Simulation summary

Formula  Space group  System  Method  Lowest optical phonon frequency at Γ (imaginary shown as negative) [1/cm]
ThSe2Cl2  C2/m  +3% biaxial strain in the (001) plane, other dimensions held  HSE06+D3(BJ)  28.99